When cubic ordered LiBr₀.₂₅Cl₀.₇₅ (space group Pm-3m) is calculated with r2SCAN meta-GGA, the volume per atom is 17.8 Å³/atom. We ran GGA-PBEsol on CsKAgSbCl6 (space group F-43m) and found that its volume per atom is 29.2 Å³/atom. When monoclinic HfZr₂TiSe₈ (space group P2/m) is calculated with optB88-vdW, the volume per atom is 24.9 Å³/atom. When trigonal Sn₃Si₅GeC₉ (space group P31m) is calculated with SevenNet-0 (machine-learned potential), the volume per atom is 12.7 Å³/atom.